Calculated properties

[GFN1-xTB (tight binding)] ordered CoGe0.25Si0.75 (space group P21, No. 4): volume = 12.7 Å³ per atom
[GGA-PBEsol] FeNi3B4 (space group Pm, No. 6): net magnetic moment = 0.07 μB per atom
[HSE06@PBE] MgSiN2 (space group R3m, No. 160), +3% biaxial strain parallel to (0001): theoretical band gap = 2.46 eV [lab value: unstrained MgSiN2 (Pna21): band gap = 5.6 eV (X-ray emission and absorption)]
[GFN1-xTB (tight binding)] TiN, +2% biaxial strain parallel to (110): energy relative to the unstrained cell = 9.246 meV/atom, mean in-plane stress, positive in tension = 7.515 GPa